Relaxed structures from a DFT study of Na on Zn's site next to a vacancy of Zn in ZnS (F-43m)

They can include metastable forms and reference structures, such as a clean host or a free molecule. Learned potentials proposed many of the starting structures, and made any amorphous part.

A periodic cell (NaS128Zn126, charge -1), relaxed in r2SCAN:
255
Lattice="-10.7804 10.7804 10.7804 10.7804 -10.7804 10.7804 10.7804 10.7804 -10.7804" pbc="T T T"
Zn 8.101 10.741 -8.087
Zn 10.775 8.072 -8.019
S 6.722 9.427 -6.713
Zn 13.378 8.077 -5.499
Zn 10.827 10.689 -5.462
Zn 5.383 5.383 -5.381
Zn 8.095 8.07 -5.401
S 6.75 12.131 -4.058
S 4.035 4.039 -4.029
S 14.835 4.027 -4.029
S 6.732 6.735 -4.041
S 12.133 6.712 -4.039
S 9.43 9.428 -4.05
Zn 5.367 2.684 -2.668
Zn 10.772 2.683 -2.675
Zn 16.196 2.688 -2.68
Zn 2.69 5.37 -2.666
Zn 8.093 5.392 -2.706
Zn 13.47 5.371 -2.697
Zn 5.398 8.116 -2.725
Zn 10.782 8.076 -2.725
Zn 8.098 10.78 -2.716
Zn 5.4 13.472 -2.711
S 6.741 4.057 -1.356
S 9.439 6.741 -1.353
S 4.036 6.79 -1.382
S 6.745 9.447 -1.357
S 4.044 12.132 -1.357
S 6.752 14.799 -1.351
S 4.074 17.453 -1.368
S 1.444 20.103 -1.421
S 9.414 1.345 -1.33
S 14.838 1.347 -1.331
S 4.029 1.351 -1.31
S 1.372 4.005 -1.289
S 12.125 4.031 -1.334
S 14.814 6.718 -1.334
Zn 5.474 5.524 -0.075
Zn 10.765 0.003 0.015
Zn 16.201 -0.008 0.009
Zn 8.051 2.689 0.012
Zn 13.482 2.688 0.008
Zn 0.015 5.383 0.015
Zn 10.771 5.387 0.001
Zn 16.179 5.378 0.008
Zn 2.696 8.12 -0.015
Zn 8.122 8.123 -0.015
Zn 13.464 8.086 -0.007
Zn 5.399 10.794 -0.008
Zn 2.694 13.483 -0.008
Zn 5.404 16.144 -0.002
Zn 0.005 16.186 0.005
Zn 2.854 2.815 0.076
Na 0.453 0.049 0.452
S 6.683 1.355 1.348
S 9.416 4.039 1.348
S 4.122 4.283 1.309
S 12.121 6.737 1.347
S 1.332 6.794 1.332
S 4.046 9.453 1.343
S 1.343 12.133 1.343
S 6.751 12.128 1.347
S 4.046 14.807 1.35
S 1.344 17.507 1.344
S 3.975 -1.343 1.365
S 9.41 -1.347 1.351
S 12.128 1.341 1.353
S 17.534 1.345 1.357
S -1.289 4.005 1.372
S 14.825 4.04 1.354
S 6.781 6.8 1.351
S 9.456 9.452 1.35
S -1.421 20.103 1.444
S 1.991 1.645 1.992
Zn 5.303 2.775 2.593
Zn 8.059 0.028 2.673
Zn 13.483 -0.013 2.691
Zn 10.777 2.693 2.683
Zn 16.187 2.686 2.686
Zn -2.666 5.37 2.69
Zn 8.063 5.384 2.693
Zn 13.476 5.391 2.693
Zn 2.698 5.504 2.698
Zn -0.015 8.121 2.696
Zn 5.409 8.128 2.696
Zn 10.776 8.08 2.705
Zn 2.697 10.797 2.697
Zn 8.103 10.794 2.703
Zn -0.009 13.483 2.694
Zn 5.397 13.474 2.699
Zn 2.679 16.174 2.679
Zn 0.076 2.815 2.855
S 3.48 1.53 3.481
S 14.819 -4.048 4.047
S 6.736 -1.398 3.987
S 12.125 -1.358 4.04
S 1.365 -1.343 3.975
S 9.426 1.338 4.031
S 14.823 1.346 4.031
S -1.31 1.351 4.029
S -4.029 4.039 4.035
S 6.683 4.014 4.022
S 12.122 4.034 4.027
S 9.414 6.728 4.041
S -1.383 6.79 4.036
S 1.343 9.453 4.046
S -1.357 12.132 4.044
S 1.35 14.807 4.046
S 4.041 17.491 4.041
S 1.309 4.284 4.122
S 4.062 6.8 4.062
S 12.127 9.422 4.051
S 6.755 9.454 4.054
S 4.053 12.126 4.053
S -1.368 17.453 4.074
Zn 8.078 2.695 5.348
Zn 2.592 2.775 5.304
Zn 8.096 -2.734 5.369
Zn 13.474 -2.705 5.396
Zn 10.778 -0.008 5.382
Zn 16.17 0.005 5.385
Zn -2.669 2.684 5.367
Zn 13.477 2.691 5.373
Zn -5.381 5.383 5.383
Zn 5.383 5.403 5.383
Zn 10.773 5.377 5.376
Zn -2.725 8.116 5.398
Zn 2.696 8.128 5.409
Zn 8.095 8.098 5.406
Zn 13.48 8.076 5.406
Zn -0.008 10.794 5.399
Zn 5.414 10.799 5.415
Zn -2.711 13.472 5.4
Zn 2.699 13.474 5.397
Zn -0.002 16.144 5.404
Zn 5.381 16.159 5.381
Zn -0.075 5.524 5.474
Zn 5.628 -0.339 5.628
S 6.737 -4.052 6.738
S 3.987 -1.398 6.737
S 9.419 -1.357 6.726
S 14.809 -1.33 6.728
S 6.709 1.343 6.709
S 1.347 1.355 6.683
S 12.117 1.35 6.722
S 4.022 4.014 6.683
S 9.406 4.029 6.716
S 14.829 4.026 6.718
S -1.356 4.057 6.741
S -4.041 6.736 6.733
S 6.731 6.735 6.732
S 12.126 6.699 6.71
S -6.713 9.427 6.722
S -1.357 9.447 6.745
S 9.454 -6.738 6.753
S 12.129 -4.053 6.754
S 1.351 6.8 6.781
S 9.441 9.424 6.754
S 4.054 9.454 6.755
S -4.058 12.131 6.75
S 1.347 12.128 6.751
S 6.769 12.119 6.769
S -1.351 14.799 6.753
Zn 10.76 -8.126 8.13
Zn 8.09 -5.405 8.09
Zn 5.369 -2.734 8.096
Zn 10.775 -2.7 8.086
Zn 2.673 0.028 8.059
Zn 8.09 -0.007 8.09
Zn 13.47 0.015 8.077
Zn 0.012 2.689 8.052
Zn 5.348 2.695 8.078
Zn 10.773 2.703 8.069
Zn -2.706 5.392 8.093
Zn 2.693 5.384 8.063
Zn 8.084 5.395 8.084
Zn 13.479 5.377 8.072
Zn -5.401 8.07 8.095
Zn -0.015 8.124 8.122
Zn 5.406 8.098 8.095
Zn 10.812 8.073 8.097
Zn -8.087 10.741 8.101
Zn -2.716 10.78 8.099
Zn 2.703 10.794 8.103
Zn 8.16 10.803 8.16
S 9.44 -4.052 9.44
S 6.726 -1.357 9.419
S 1.351 -1.347 9.41
S 12.114 -1.328 9.419
S -1.33 1.345 9.415
S 4.031 1.338 9.426
S 9.417 1.354 9.417
S 1.348 4.039 9.416
S 6.716 4.029 9.406
S 12.118 4.034 9.421
S -1.353 6.741 9.439
S 4.041 6.728 9.414
S 9.424 6.723 9.424
S -4.05 9.428 9.431
S 6.754 9.424 9.441
S 9.495 -9.448 9.495
S 6.753 -6.738 9.454
S 1.35 9.452 9.456
Zn 8.13 -8.126 10.76
Zn 8.086 -2.7 10.775
Zn 0.015 0.003 10.765
Zn 5.382 -0.008 10.778
Zn 10.774 0.016 10.774
Zn -2.675 2.683 10.772
Zn 2.683 2.693 10.777
Zn 8.069 2.703 10.773
Zn 0.001 5.387 10.772
Zn 5.376 5.377 10.773
Zn -8.018 8.072 10.775
Zn -2.725 8.076 10.782
Zn 2.705 8.08 10.776
Zn 8.096 8.073 10.813
Zn -5.462 10.689 10.827
S 6.753 -4.053 12.129
S 4.04 -1.358 12.125
S 9.419 -1.328 12.114
S 1.353 1.341 12.128
S 6.722 1.35 12.117
S -1.334 4.031 12.125
S 4.027 4.034 12.122
S 9.421 4.034 12.118
S -4.039 6.711 12.133
S 1.347 6.737 12.121
S 6.71 6.699 12.126
S 4.051 9.422 12.128
Zn -5.499 8.077 13.379
Zn 5.396 -2.705 13.474
Zn 2.691 -0.013 13.483
Zn 8.077 0.015 13.47
Zn 0.007 2.688 13.482
Zn 5.373 2.691 13.477
Zn -2.697 5.371 13.47
Zn 2.693 5.391 13.476
Zn 8.072 5.376 13.479
Zn -0.007 8.086 13.464
Zn 5.406 8.076 13.48
S 4.047 -4.048 14.819
S 6.728 -1.33 14.809
S -1.331 1.347 14.838
S 4.031 1.346 14.823
S -4.029 4.027 14.835
S 1.354 4.04 14.825
S 6.718 4.026 14.829
S -1.334 6.718 14.814
Zn 0.009 -0.008 16.201
Zn 5.385 0.005 16.17
Zn -2.68 2.688 16.197
Zn 2.686 2.686 16.187
Zn 0.008 5.378 16.179
S 1.357 1.345 17.534

A periodic cell (NaS128Zn126, charge -1), relaxed in r2SCAN:
255
Lattice="-10.7804 10.7804 10.7804 10.7804 -10.7804 10.7804 10.7804 10.7804 -10.7804" pbc="T T T"
S 12.091 9.431 -6.802
S 6.725 9.394 -6.707
Zn 5.41 5.394 -5.395
Zn 8.098 8.066 -5.403
Zn 13.455 8.1 -5.44
S 12.124 6.749 -4.068
S 9.448 9.442 -4.075
S 6.757 12.131 -4.071
S 4.056 14.804 -4.056
S 9.439 4.033 -4.031
S 4.065 4.06 -4.042
S 6.754 6.734 -4.035
S 4.049 9.443 -4.044
Zn 5.392 2.695 -2.69
Zn 10.783 2.692 -2.677
Zn 16.125 2.751 -2.654
Zn 8.096 5.39 -2.69
Zn 13.47 5.41 -2.705
Zn 2.795 5.519 -2.744
Zn 5.442 8.134 -2.711
Zn 10.782 8.098 -2.718
Zn 2.706 10.79 -2.699
Zn 8.113 10.796 -2.728
Zn 5.413 13.466 -2.715
Zn 2.712 16.146 -2.703
S 4.036 1.357 -1.356
S 17.455 4.101 -1.401
S 9.444 6.749 -1.352
S 4.063 12.131 -1.351
S 4.108 17.433 -1.357
S 9.437 1.339 -1.332
S 6.745 4.048 -1.341
S 12.131 4.053 -1.348
S 1.496 4.285 -1.315
S 4.113 6.816 -1.34
S 1.356 9.452 -1.35
S 6.78 9.467 -1.349
S 1.358 14.805 -1.346
S 1.411 20.105 -1.323
Na 19.076 2.433 -0.189
Zn 2.79 2.84 -0.059
Zn 2.701 18.771 -0.071
Zn 8.088 2.696 0.003
Zn 13.482 2.704 0.007
Zn 5.426 5.43 -0.004
Zn 10.788 5.401 0.001
Zn 2.731 8.135 0
Zn 8.111 8.105 -0.001
Zn 5.422 10.802 0
Zn 2.714 13.472 0.004
Zn 5.433 16.12 0.01
Zn 0.008 16.159 0.004
Zn 16.125 0.004 0.064
Zn 0.014 5.488 0.053
S 1.151 1.556 1.031
S 6.739 1.341 1.34
S 12.129 1.34 1.341
S 9.438 4.045 1.344
S 14.826 4.047 1.347
S 1.35 12.126 1.343
S -1.315 20.225 1.325
S 17.437 1.24 1.433
S 4.09 4.098 1.369
S -1.333 4.213 1.367
S 12.129 6.745 1.356
S 1.398 6.825 1.373
S 6.766 6.765 1.359
S 9.45 9.442 1.366
S 4.079 9.467 1.36
S 6.766 12.131 1.369
S 4.073 14.797 1.371
S 1.358 17.48 1.355
Zn 2.601 -0.097 2.533
Zn 18.865 -0.101 2.646
Zn -0.09 2.818 2.643
Zn -0.077 18.857 2.621
Zn 10.773 -2.731 2.729
Zn 8.087 -0.009 2.684
Zn 13.48 -0.007 2.694
Zn 5.391 2.685 2.684
Zn 10.785 2.687 2.687
Zn 16.181 2.667 2.683
Zn 2.697 5.427 2.698
Zn 8.088 5.383 2.693
Zn 13.486 5.384 2.693
Zn -0.001 8.116 2.71
Zn 5.407 8.102 2.707
Zn 10.796 8.091 2.714
Zn 2.701 10.792 2.697
Zn 8.105 10.784 2.72
Zn -0.009 13.469 2.688
Zn 5.429 13.475 2.732
Zn 2.695 16.151 2.693
S 3.937 1.321 3.908
S 6.725 -1.348 4.021
S 12.118 -1.346 4.038
S 9.429 1.345 4.032
S -1.348 1.356 3.975
S 6.733 4.034 4.038
S 12.129 4.03 4.032
S 1.357 4.051 4.016
S 9.444 6.72 4.043
S -4.043 9.438 4.043
S -1.351 12.124 4.045
S -4.04 14.811 4.044
S 1.341 14.804 4.039
S -1.346 17.484 4.045
S 4.045 17.509 4.035
S 9.446 -4.086 4.103
S 14.803 1.342 4.052
S -1.346 6.783 4.063
S 4.059 6.757 4.054
S 6.758 9.437 4.074
S 1.358 9.456 4.059
S 4.05 12.131 4.056
Zn -0.015 0.027 5.327
Zn 5.324 0.004 5.312
Zn -2.684 2.691 5.331
Zn 2.68 2.682 5.347
Zn 5.394 -5.384 5.403
Zn 8.078 -2.687 5.382
Zn 13.484 -2.676 5.375
Zn 10.779 0.005 5.387
Zn 16.176 0 5.37
Zn 8.079 2.683 5.385
Zn 13.473 2.685 5.389
Zn -0.003 5.396 5.363
Zn 5.391 5.387 5.389
Zn 10.789 5.361 5.392
Zn -2.699 8.101 5.404
Zn 2.696 8.093 5.397
Zn 8.11 8.051 5.39
Zn 13.488 8.07 5.418
Zn -5.385 10.773 5.402
Zn -0.006 10.786 5.402
Zn 5.376 10.783 5.394
Zn -2.693 13.473 5.398
Zn 2.677 13.47 5.394
Zn -0.002 16.157 5.386
Zn 10.774 -5.456 5.497
S 6.749 -4.032 6.728
S 12.132 -4.004 6.727
S 4.025 -1.345 6.703
S 9.422 -1.333 6.727
S 1.345 1.342 6.708
S 6.69 1.334 6.687
S 12.122 1.347 6.741
S -1.339 4.035 6.71
S 4.032 4.023 6.708
S 9.423 4.025 6.735
S -4.031 6.725 6.733
S 1.347 6.733 6.73
S 6.738 6.73 6.747
S 12.135 6.694 6.725
S -6.705 9.414 6.738
S -4.037 12.128 6.748
S 4.014 14.828 6.717
S -1.348 9.44 6.754
S 4.049 9.427 6.757
S 9.483 9.391 6.761
S 1.344 12.122 6.752
S 6.733 12.139 6.776
S 9.523 -6.85 6.931
Zn 7.771 10.41 7.806
Zn 8.075 -5.399 8.108
Zn 5.379 -2.695 8.065
Zn 10.776 -2.672 8.086
Zn 2.685 -0.003 8.064
Zn 8.052 0.005 8.058
Zn 0.004 2.692 8.058
Zn 5.374 2.682 8.068
Zn 10.777 2.69 8.092
Zn -2.683 5.372 8.067
Zn 2.682 5.365 8.065
Zn 8.088 5.375 8.099
Zn 5.361 8.041 8.112
Zn -5.383 8.057 8.088
Zn -0.006 8.072 8.083
Zn -8.109 10.667 8.148
Zn -2.699 10.779 8.102
Zn 2.687 10.773 8.103
Zn 10.871 8.04 8.175
Zn 11.079 -8.105 8.365
S 4.02 -4.016 9.424
S 9.433 -4.007 9.424
S 1.341 -1.34 9.425
S 6.717 -1.337 9.418
S -1.326 1.347 9.424
S 4.026 1.343 9.423
S 9.411 1.34 9.418
S -4.007 4.011 9.426
S 1.341 4.03 9.427
S 6.717 4.022 9.422
S -1.349 6.722 9.432
S 4.016 6.698 9.438
S 9.426 6.706 9.439
S -4.04 9.42 9.44
S 1.34 9.411 9.437
S 4.028 12.118 9.439
S 6.705 9.383 9.493
S 10.624 -9.553 10.184
Zn 5.39 -5.386 10.758
Zn 2.686 -2.684 10.779
Zn 8.071 -2.687 10.772
Zn 0.008 0.005 10.783
Zn 5.374 -0.001 10.778
Zn 10.772 0.005 10.773
Zn -2.667 2.68 10.784
Zn 2.688 2.687 10.782
Zn 8.073 2.687 10.776
Zn -0.009 5.371 10.782
Zn 5.384 5.367 10.791
Zn 2.667 8.049 10.791
Zn -2.696 8.068 10.787
Zn -5.4 10.787 10.761
Zn 0.001 10.76 10.793
Zn 8.168 8.083 10.865
S 6.709 -4.009 12.119
S 4.024 -1.334 12.135
S 9.428 -1.337 12.123
S 1.345 1.347 12.144
S 6.725 1.343 12.127
S -1.344 4.031 12.148
S 4.026 4.028 12.14
S 9.423 4.025 12.121
S -4.028 6.713 12.147
S 1.328 6.705 12.146
S 6.724 6.712 12.123
S -6.741 9.395 12.067
S -1.343 9.404 12.143
S 4.002 9.379 12.136
Zn 8.079 -5.336 13.473
Zn 5.377 -2.685 13.478
Zn 2.689 0.001 13.501
Zn 8.079 0 13.474
Zn 0.01 2.695 13.5
Zn 5.384 2.687 13.485
Zn -2.684 5.377 13.513
Zn 2.685 5.373 13.503
Zn 8.081 5.383 13.471
Zn -5.403 8.078 13.458
Zn 5.399 8.071 13.48
S 6.737 -6.724 14.801
S 4.042 -4.043 14.824
S 4.044 1.346 14.841
S 4.039 6.727 14.829
S 1.349 -1.346 14.859
S -1.333 1.348 14.859
S -4.002 4.021 14.889
S 1.343 4.031 14.866
Zn 5.399 -5.4 16.158
Zn 0.028 0.03 16.211
Zn 2.704 2.685 16.206
Zn -2.613 2.705 16.258
S 1.393 1.331 17.568

A periodic cell (NaS128Zn126, charge -1), relaxed in HSE06:
255
Lattice="-10.8506 10.8506 10.8506 10.8506 -10.8506 10.8506 10.8506 10.8506 -10.8506" pbc="T T T"
Zn 10.855 8.148 -8.141
S 9.489 6.8 -6.793
S 9.494 12.199 -6.783
S 6.79 14.903 -6.784
Zn 10.832 5.439 -5.429
Zn 5.459 5.463 -5.432
Zn 8.146 8.164 -5.424
Zn 5.422 10.851 -5.423
Zn 8.142 13.554 -5.414
S 9.489 4.08 -4.066
S 14.857 4.106 -4.076
S 6.806 6.813 -4.059
S 12.182 6.799 -4.077
S 4.068 9.495 -4.067
S 9.495 9.512 -4.064
S 6.781 12.198 -4.064
S 4.089 14.903 -4.077
S 4.178 4.133 -4.003
Zn 5.468 2.709 -2.683
Zn 10.833 2.719 -2.701
Zn 2.719 5.434 -2.711
Zn 8.143 5.443 -2.701
Zn 13.523 5.453 -2.709
Zn 5.429 8.15 -2.702
Zn 10.844 8.155 -2.703
Zn 2.715 10.85 -2.712
Zn 8.148 10.865 -2.686
Zn 5.441 13.555 -2.697
Zn 2.755 16.261 -2.734
Zn 16.128 2.789 -2.628
S 4.095 1.352 -1.351
S 17.612 4.074 -1.353
S 14.921 6.773 -1.369
S 12.204 9.485 -1.355
S 9.491 1.355 -1.34
S 14.849 1.352 -1.31
S 6.812 4.076 -1.333
S 12.187 4.077 -1.347
S 4.07 6.794 -1.348
S 9.49 6.799 -1.341
S 6.779 9.505 -1.341
S 4.068 12.206 -1.348
S 9.495 12.2 -1.331
S 6.785 14.895 -1.333
Zn 5.444 0.003 0.001
Zn 10.833 -0.013 0.021
Zn 2.718 2.71 -0.027
Zn 8.152 2.719 0.027
Zn 13.518 2.725 0.039
Zn 18.99 2.699 -0.035
Zn 5.42 5.418 -0.007
Zn 10.846 5.445 0.014
Zn 2.673 8.134 -0.028
Zn 8.141 8.159 0.024
Zn 5.432 10.86 0.023
Zn 2.712 13.568 -0.001
Zn 0.004 16.267 0.008
S 20.348 -1.344 1.347
S 1.353 1.349 1.332
S 17.631 1.354 1.338
S 1.337 6.772 1.348
S 4.007 9.501 1.319
S 1.33 12.219 1.339
S 1.361 17.647 1.34
S 9.491 -1.374 1.375
S 4.089 -1.349 1.373
S 6.79 1.359 1.373
S 12.182 1.353 1.383
S 4.062 4.062 1.352
S 9.495 4.088 1.38
S 14.912 4.073 1.363
S 6.761 6.778 1.351
S 12.21 6.787 1.353
S 9.478 9.507 1.392
S 6.797 12.191 1.4
S 4.068 14.915 1.36
Zn 5.277 8.052 2.636
Zn 16.275 -2.707 2.707
Zn 2.711 0.009 2.707
Zn 8.142 -0.011 2.722
Zn 13.564 -0.012 2.711
Zn 18.982 0.009 2.709
Zn -0.006 2.692 2.699
Zn 5.425 2.72 2.715
Zn 10.844 2.726 2.733
Zn 16.276 2.71 2.705
Zn -2.698 5.398 2.706
Zn 2.668 5.386 2.7
Zn 8.139 5.46 2.726
Zn 13.569 5.452 2.715
Zn -0.018 8.126 2.706
Zn 10.922 8.207 2.744
Zn 2.67 10.849 2.698
Zn 5.422 13.549 2.726
Zn -0.018 13.568 2.708
Zn 2.712 16.277 2.707
Zn 7.988 10.696 2.754
S 6.522 9.418 4.018
S 14.942 -4.056 4.063
S 1.36 -1.351 4.065
S 6.782 -1.361 4.078
S 12.214 -1.368 4.068
S 17.633 -1.346 4.062
S 4.067 1.362 4.069
S 9.494 1.357 4.077
S 14.917 1.356 4.063
S 1.332 4.042 4.072
S 6.78 4.087 4.071
S 12.204 4.093 4.076
S 3.998 6.735 4.073
S -1.36 6.765 4.07
S 9.482 6.841 4.072
S -4.053 9.491 4.072
S 1.33 9.488 4.066
S -1.364 12.21 4.066
S 4.001 12.223 4.052
S -4.06 14.932 4.059
S 1.33 14.936 4.056
S 6.797 14.875 4.085
S 4.068 17.623 4.069
S 9.097 11.563 4.713
Zn 8.029 8.223 5.307
Zn 2.715 -2.713 5.425
Zn 8.148 -2.739 5.41
Zn 13.567 -2.734 5.427
Zn 0.01 0.008 5.435
Zn 5.422 -0.003 5.425
Zn 10.86 -0.01 5.417
Zn 2.713 2.714 5.437
Zn 8.132 2.716 5.416
Zn 13.561 2.718 5.416
Zn -5.406 5.424 5.422
Zn -0.017 5.404 5.438
Zn 5.421 5.443 5.426
Zn 10.818 5.452 5.404
Zn -2.712 8.13 5.432
Zn 2.664 8.115 5.43
Zn -0.02 10.846 5.43
Zn 5.301 10.85 5.426
Zn -2.72 13.573 5.425
Zn 2.67 13.578 5.427
Zn 5.432 16.252 5.416
Zn 7.988 13.522 5.579
S 9.246 10.085 6.191
S 12.257 6.784 6.727
S 6.779 -4.084 6.771
S 12.204 -4.071 6.791
S 4.068 -1.359 6.781
S 9.495 -1.361 6.764
S 1.363 1.357 6.793
S 6.782 1.363 6.771
S 12.211 1.36 6.776
S -1.36 4.05 6.799
S 4.071 4.084 6.783
S 9.498 4.078 6.769
S -4.056 6.766 6.795
S 1.331 6.76 6.797
S 6.801 6.835 6.76
S -6.751 9.497 6.778
S -1.356 9.48 6.795
S 4 9.474 6.801
S -4.053 12.204 6.785
S 1.33 12.209 6.787
S 6.522 12.258 6.857
Zn 8.14 -5.45 8.116
Zn 5.429 -2.723 8.126
Zn 10.844 -2.723 8.12
Zn 8.146 -0.002 8.111
Zn 5.425 2.718 8.132
Zn 10.855 2.716 8.127
Zn 8.13 5.433 8.094
Zn -5.413 8.143 8.133
Zn 5.403 8.144 8.132
Zn -2.712 10.843 8.146
Zn 8.029 10.968 8.052
Zn 2.716 -0.002 8.159
Zn 0.005 2.702 8.178
Zn -2.709 5.407 8.171
Zn 2.69 5.407 8.165
Zn -0.023 8.106 8.169
Zn 2.664 10.845 8.161
Zn 11.196 7.884 8.392
S 6.801 9.516 9.441
S 9.482 12.203 9.434
S 12.21 -6.779 9.488
S 9.49 -4.084 9.477
S 6.806 -1.366 9.463
S 12.182 -1.348 9.476
S 4.091 1.362 9.481
S 9.489 1.368 9.476
S 1.359 4.056 9.522
S 6.79 4.096 9.473
S 12.211 4.085 9.479
S -1.35 6.745 9.53
S -6.775 6.781 9.494
S 4.066 6.785 9.49
S 9.495 6.806 9.47
S -9.444 9.549 9.491
S -4.056 9.481 9.509
S 1.331 9.478 9.516
Zn 10.846 -5.44 10.831
Zn 2.719 -2.715 10.842
Zn 8.143 -2.724 10.832
Zn 5.459 0.006 10.813
Zn 10.832 0.003 10.837
Zn 8.128 2.721 10.833
Zn 8.13 8.182 10.843
Zn 5.421 10.85 10.833
Zn 10.818 10.871 10.823
Zn 5.42 -5.418 10.858
Zn 0.038 0.031 10.9
Zn 2.693 2.67 10.896
Zn -2.644 2.754 10.927
Zn -5.408 5.418 10.858
Zn 5.412 5.424 10.852
Zn -2.709 8.105 10.868
Zn 2.69 8.111 10.869
Zn -8.095 8.159 10.865
Zn -0.052 5.325 10.951
S 4.177 -1.422 12.143
S 9.495 -6.806 12.187
S 6.812 -4.093 12.2
S 9.489 -1.36 12.196
S 1.428 1.287 12.204
S 6.791 1.366 12.195
S 4.079 4.074 12.202
S 9.485 4.082 12.193
S -4.066 6.758 12.232
S 1.359 6.754 12.219
S 6.79 6.802 12.18
S 4.071 9.492 12.191
S -1.299 3.964 12.311
Zn 2.799 -0.106 13.457
Zn -2.644 5.349 13.521
Zn 5.468 -2.742 13.567
Zn 8.131 0 13.553
Zn 5.406 2.708 13.568
Zn 2.693 5.379 13.605
Zn 8.128 5.443 13.554
Zn -5.409 8.122 13.571
Zn 0.005 8.098 13.573
Na 0.637 1.491 14.785
S 4.095 -4.075 14.924
S 1.404 -1.303 14.878
S 4.068 1.361 14.914
S -1.355 6.756 14.926
S 1.429 4.072 14.988
Zn 2.73 -2.608 16.188
Zn 0.038 5.375 16.245
Zn 5.42 0.022 16.254
Zn 2.8 2.819 16.381
S 1.405 1.398 17.579
S -1.373 4.033 17.619
Zn 2.731 0.087 18.883
Zn 0.072 2.681 18.919
